Computed values

sodium terbium plutonium sulfide Na4Tb3PuS8 (R-3m) by DFT-r2SCAN → Pu spin moment magnitude (with SOC, without 4f moments) 4.54 μB
K2Sm2NpSe6 (C2/m) by r²SCAN+rVV10 → Np spin moment magnitude (with SOC, without 4f moments) 2.88 μB
praseodymium cobalt iridium oxide PrCoIrO6 (P312) by r²SCAN+U → Ir spin moment magnitude (with SOC, without 4f moments) 0.99 μB, O spin moment magnitude (with SOC, without 4f moments) 0.17 μB
strontium samarium plutonium nitride Sr3Sm2PuN6 (C2/m) by DFT-r2SCAN → Pu spin moment magnitude (with SOC, without 4f moments) 2.18 μB, total spin magnetization (SOC included, 4f moments excluded) 1.92 μB per formula unit